Compound	Case	Method	Remark	Result
F-43m GaAs containing 6.9×10²⁰ cm⁻³ of Cd_Ga defects (3.12% of Ga sites)	periodic dopants in charge state q = 0, undoped lattice parameters from r2SCAN, w/o SOC	r2SCAN	the same calculation in HSE06 missed its lab check	rise of the absorption edge (undoped host with as many holes in rigid bands) 0.417 eV; optical effective mass (undoped host with as many holes in rigid bands) 0.409 m_e; unscreened plasma energy (undoped host with as many holes in rigid bands) 1.52 eV
GaAs (F-43m) at 6.25% Si occupancy of the Ga site (1.4×10²¹ Si atoms per cm³)	periodic dopants in charge state q = 0, undoped lattice parameters from r2SCAN, w/o SOC	HSE06 on r2SCAN geometries	this method missed its lab check; the sampled k-points may miss some valleys	rise of the absorption edge (undoped host with as many electrons in jellium) 0.875 eV; optical effective mass (undoped host with as many electrons in jellium) 0.233 m_e; unscreened plasma energy (undoped host with as many electrons in jellium) 2.85 eV
GaAs (F-43m) with Be on 3.7% of the Ga sites (8.1×10²⁰ cm⁻³)	periodic array of neutral dopants, at the undoped r2SCAN lattice, no spin-orbit coupling	HSE06 on r2SCAN geometries	this method missed its lab check	rise of the absorption edge 0.476 eV; optical effective mass of the holes 0.408 m_e; unscreened plasma energy 1.66 eV
InAs (F-43m) with Se on 3.12% of the As sites (5.6×10²⁰ cm⁻³)	periodic array of neutral dopants, at the undoped r2SCAN+rVV10 lattice, no spin-orbit coupling	r2SCAN	the same calculation in HSE06 missed its lab check; the sampled k-points may miss some valleys	rise of the absorption edge (undoped host with as many electrons in jellium) 1.417 eV; optical effective mass (undoped host with as many electrons in jellium) 0.237 m_e; unscreened plasma energy (undoped host with as many electrons in jellium) 1.80 eV
F-43m InP containing 3.1×10²⁰ cm⁻³ of Mg_In defects (1.56% of In sites)	non-SOC calculation, ordered array of charge-neutral dopants, undoped r2SCAN+rVV10 cell parameters	LAK on r2SCAN geometries	the same calculation in HSE06 missed its lab check	rise of the absorption edge (undoped host with as many holes in rigid bands) 0.209 eV; optical effective mass (undoped host with as many holes in rigid bands) 0.537 m_e; unscreened plasma energy (undoped host with as many holes in rigid bands) 0.887 eV
heavily Si-doped GaN (P6₃mc) at a doping level of 9.2×10²⁰ cm⁻³ (2.08% of Ga replaced)	periodic dopants in charge state q = 0, undoped lattice parameters from r2SCAN, w/o SOC	TASK on r2SCAN geometries	the same calculation in HSE06 missed its lab check	rise of the absorption edge (undoped host with as many electrons in rigid bands) 1.313 eV; optical effective mass (undoped host with as many electrons in rigid bands) 0.406 m_e; unscreened plasma energy (undoped host with as many electrons in rigid bands) 1.76 eV
InGaZnO4 (R3m) with Nb on 25% of the In sites (3.1×10²¹ cm⁻³)	crystal with Ga and Zn in separate layers, periodic array of neutral dopants, at the undoped r2SCAN lattice, site symmetry 3m, no spin-orbit coupling	r2SCAN	the same calculation in HSE06 missed its lab check; another form is close in energy, and other methods may prefer it; dopant states pin the Fermi level, so the carrier count is an estimate	rise of the absorption edge (undoped host with as many electrons in rigid bands) 1.309 eV; optical effective mass (undoped host with as many electrons in rigid bands) 0.453 m_e; unscreened plasma energy (undoped host with as many electrons in rigid bands) 1.98 eV
C2/m β-Ga$_{2}$O$_{3}$ with 1.67% Hf substitution on the Ga sublattice (6.3×10²⁰ dopants/cm³)	periodically repeated neutral dopants, site with 6 O neighbors, r2SCAN lattice constants of the pristine host, no SOC	r2SCAN	the same calculation in HSE06 missed its lab check	rise of the absorption edge (undoped host with as many electrons in rigid bands) 0.845 eV; optical effective mass (undoped host with as many electrons in rigid bands) 0.390 m_e; unscreened plasma energy (undoped host with as many electrons in rigid bands) 1.50 eV
hexagonal ZnO (P63mc) with Si substituting for 2.78% of the Zn atoms (1.2×10²¹ cm⁻³)	periodic dopants in charge state q = 0, undoped lattice parameters from r2SCAN, w/o SOC	r2SCAN	the same calculation in HSE06 missed its lab check	rise of the absorption edge (undoped host with as many electrons in rigid bands) 1.891 eV; optical effective mass (undoped host with as many electrons in rigid bands) 0.566 m_e; unscreened plasma energy (undoped host with as many electrons in rigid bands) 2.39 eV
F-43m InAs containing 2.8×10²⁰ cm⁻³ of Si_As defects (1.56% of As sites)	non-SOC calculation, ordered array of charge-neutral dopants, undoped r2SCAN+rVV10 cell parameters	LAK on r2SCAN geometries	the same calculation in HSE06 missed its lab check	rise of the absorption edge 0.218 eV; optical effective mass of the holes 0.502 m_e; unscreened plasma energy 0.873 eV
InGaZnO4 (R3m) with Ge on 11.1% of the Ga sites (1.4×10²¹ cm⁻³)	crystal with Ga and Zn in separate layers, periodic array of neutral dopants, at the undoped r2SCAN lattice, no spin-orbit coupling	HSE06 on r2SCAN geometries	this method missed its lab check	rise of the absorption edge (undoped host with as many electrons in rigid bands) 1.341 eV; optical effective mass (undoped host with as many electrons in rigid bands) 0.455 m_e; unscreened plasma energy (undoped host with as many electrons in rigid bands) 2.03 eV
F-43m InP containing 6.1×10²⁰ cm⁻³ of Ge_P defects (3.12% of P sites)	non-SOC calculation, ordered array of charge-neutral dopants, undoped r2SCAN+rVV10 cell parameters	r2SCAN	the same calculation in HSE06 missed its lab check	rise of the absorption edge (undoped host with as many holes in rigid bands) 0.324 eV; optical effective mass (undoped host with as many holes in rigid bands) 0.512 m_e; unscreened plasma energy (undoped host with as many holes in rigid bands) 1.28 eV
InAs (F-43m) at 6.25% Se occupancy of the As site (1.1×10²¹ Se atoms per cm³)	non-SOC calculation, ordered array of charge-neutral dopants, undoped r2SCAN+rVV10 cell parameters	TASK on r2SCAN geometries	the same calculation in HSE06 missed its lab check	rise of the absorption edge (undoped host with as many electrons in rigid bands) 1.528 eV; optical effective mass (undoped host with as many electrons in rigid bands) 0.272 m_e; unscreened plasma energy (undoped host with as many electrons in rigid bands) 2.37 eV
Fd-3m Ge_(1−x)B_x with x = 1.85% (8.1×10²⁰ substitutional B atoms per cm³)	non-SOC calculation, ordered array of neutral impurities, host at its undoped r2SCAN lattice constants, conduction band edge defined at L	LAK on r2SCAN geometries	the same calculation in HSE06 missed its lab check	rise of the absorption edge 0.615 eV; optical effective mass of the holes 0.306 m_e; unscreened plasma energy 1.91 eV
InP (F-43m) with Cd on 3.12% of the In sites (6.1×10²⁰ cm⁻³)	periodic array of neutral dopants, at the undoped r2SCAN+rVV10 lattice, no spin-orbit coupling	TASK on r2SCAN geometries	the same calculation in HSE06 missed its lab check	rise of the absorption edge (undoped host with as many holes in rigid bands) 0.329 eV; optical effective mass (undoped host with as many holes in rigid bands) 0.497 m_e; unscreened plasma energy (undoped host with as many holes in rigid bands) 1.30 eV
GaN (P63mc) with Mg on 6.25% of the Ga sites (2.7×10²¹ cm⁻³)	periodic array of neutral dopants, at the undoped r2SCAN lattice, no spin-orbit coupling	LAK on r2SCAN geometries	the same calculation in HSE06 missed its lab check; the Fermi level is uncertain	rise of the absorption edge 0.354 eV
F-43m GaAs containing 8.1×10²⁰ cm⁻³ of Ge_As defects (3.7% of As sites)	periodic dopants in charge state q = 0, undoped lattice parameters from r2SCAN, w/o SOC	r2SCAN	the same calculation in HSE06 missed its lab check	rise of the absorption edge (undoped host with as many holes in rigid bands) 0.471 eV; optical effective mass (undoped host with as many holes in rigid bands) 0.413 m_e; unscreened plasma energy (undoped host with as many holes in rigid bands) 1.65 eV
F-43m InP containing 6.1×10²⁰ cm⁻³ of S_P defects (3.12% of P sites)	non-SOC calculation, ordered array of charge-neutral dopants, undoped r2SCAN+rVV10 cell parameters	r2SCAN	the same calculation in HSE06 missed its lab check	rise of the absorption edge (undoped host with as many electrons in rigid bands) 0.995 eV; optical effective mass (undoped host with as many electrons in rigid bands) 0.271 m_e; unscreened plasma energy (undoped host with as many electrons in rigid bands) 1.77 eV
GaAs (F-43m) at 6.25% Be occupancy of the Ga site (1.4×10²¹ Be atoms per cm³)	periodic dopants in charge state q = 0, undoped lattice parameters from r2SCAN, w/o SOC	r2SCAN	the same calculation in HSE06 missed its lab check	rise of the absorption edge (undoped host with as many holes in rigid bands) 0.641 eV; optical effective mass (undoped host with as many holes in rigid bands) 0.435 m_e; unscreened plasma energy (undoped host with as many holes in rigid bands) 2.09 eV
2H-MoTe$_{2}$ (space group P63/mmc) doped with 1.6×10²¹ cm⁻³ tantalum occupying 12.5% of the molybdenum sites	neutral dopants periodically arranged in the layered bulk, cell fixed to the undoped r2SCAN+rVV10 one, spin-orbit interaction omitted	TASK on r2SCAN+rVV10 geometries	the same calculation in HSE06 missed its lab check	rise of the absorption edge (undoped host with as many holes in rigid bands) 0.194 eV; optical effective mass (undoped host with as many holes in rigid bands) 1.26 m_e; unscreened plasma energy (undoped host with as many holes in rigid bands) 1.33 eV
Fd-3m Ge_(1−x)In_x with x = 1.56% (6.8×10²⁰ substitutional In atoms per cm³)	non-SOC calculation, ordered array of neutral impurities, host at its undoped r2SCAN lattice constants, conduction band edge defined at L	LAK on r2SCAN geometries	the same calculation in HSE06 missed its lab check	rise of the absorption edge 0.486 eV; optical effective mass of the holes 0.300 m_e; unscreened plasma energy 1.77 eV
InAs (F-43m) with Si on 3.7% of the As sites (6.6×10²⁰ cm⁻³)	periodic array of neutral dopants, at the undoped r2SCAN+rVV10 lattice, no spin-orbit coupling	LAK on r2SCAN geometries	the same calculation in HSE06 missed its lab check	rise of the absorption edge 0.358 eV; optical effective mass of the holes 0.496 m_e; unscreened plasma energy 1.35 eV
F-43m InAs containing 5.6×10²⁰ cm⁻³ of S_As defects (3.12% of As sites)	non-SOC calculation, ordered array of charge-neutral dopants, undoped r2SCAN+rVV10 cell parameters	r2SCAN	the same calculation in HSE06 missed its lab check; the sampled k-points may miss some valleys	rise of the absorption edge (undoped host with as many electrons in jellium) 1.417 eV; optical effective mass (undoped host with as many electrons in jellium) 0.237 m_e; unscreened plasma energy (undoped host with as many electrons in jellium) 1.80 eV
F-43m InP containing 6.1×10²⁰ cm⁻³ of Se_P defects (3.12% of P sites)	non-SOC calculation, ordered array of charge-neutral dopants, undoped r2SCAN+rVV10 cell parameters	LAK on r2SCAN geometries	the same calculation in HSE06 missed its lab check; the sampled k-points may miss some valleys	rise of the absorption edge (undoped host with as many electrons in jellium) 0.883 eV; optical effective mass (undoped host with as many electrons in jellium) 0.292 m_e; unscreened plasma energy (undoped host with as many electrons in jellium) 1.70 eV